{"compound": "Bi2SrS4", "space_group": "No. 63", "system": "point defect As(S) (next to 4 Bi), 4.17% As substitution", "method": "vdW-DF2", "net spin magnetisation per cell [Bohr magnetons]": 1, "largest on-site spin moment [Bohr magnetons]": 0.596}
{"compound": "L10 VIr", "space_group": "P4/mmm", "system": "As substituting for V, 1 in 16", "method": "HSE06", "substitution energy E_sub [eV]": 0.36}